First-principles data

crystal & symmetry & case & observed & method & result \\
\hline
B2 RuGa & Pm-3m & - & a = 3.01 Å (CsCl type) & GGA-PBEsol & density ρ 10.60 g/cm3; average nearest-neighbor distance ⟨d_NN⟩ 2.590 angstrom; lattice constant a 2.991 angstrom; ⟨d⟩ from the Ga site to its 8 NNs 2.590 angstrom \\
GeCrTe3 & - & sheet & - & TPSS & E_vac − E_VBM 5.0 eV \\
Pt3TiSSe7 & P3m1 & -2.4% biaxial strain parallel to (11-20) & - & PBE+D3(BJ) & mean atomic volume 19 Å³ per atom \\
AsI3 & R-3 & at 0.5 GPa & - & PBEsol+D3 & m_h* (harmonic average over directions) 0.991 m_e \\